Calculated properties

Formula & Symmetry & Functional & Result \\
\hline
NaRuO$_3$ & R$\bar{3}$c, no. 167 & PBEsol & electronic density of states near the Fermi level (within about 0.2 eV) 0.417 states/eV per atom; largest single-site spin moment (m$_{max}$) 0.909 Bohr magnetons \\
MgPt$_6$Pd & Fm$\bar{3}$m, no. 225 & HSE06 & bulk modulus B 229 GPa \\